{"compound": "trigonal ScGeTe3", "space_group": "P-31m", "method": "SevenNet-0+D3(BJ) (machine-learned potential)", "lowest optical phonon at the zone centre (negative if imaginary) [cm⁻¹]": 32.78}
{"compound": "tetragonal In3BP4", "space_group": "P-4m2", "method": "GFN1-xTB (tight binding)", "elastic constant C44 [GPa]": 29.06, "Poisson's ratio (Hill average)": 0.355, "Vickers hardness (empirical estimate) [GPa]": 3.925, "longitudinal speed of sound in a polycrystal [km/s]": 5.136, "transverse speed of sound in a polycrystal [km/s]": 2.434, "elastic Debye temperature [K]": 288.1}
{"compound": "rhombohedral Ti2N", "space_group": "R-3m", "system": "at 8 GPa", "method": "hybrid DFT (HSE06)", "density of states within about 0.2 eV of the Fermi level [states/eV per atom]": 0.566, "mean Fermi velocity [10⁵ m/s]": 4.354}
{"compound": "4Hb-TaS2", "space_group": "P63/mmc", "system": "-1% biaxial strain in the (0001) plane", "method": "HSE06+D3(BJ)", "calculated band gap [eV]": 0.00}